Computed values

## Cs2GeAs2 (Ibam), Te substituting for As (Te_As), 1/12 substitution
r2SCAN results
energy of substitution: -0.11 eV

## ordered Cd0.8Hg0.2Se0.4Te0.6(010) surface (R3m), slab thickness = 9.0 Å
PBEsol+D3(BJ) results
ionization potential: 5.41 eV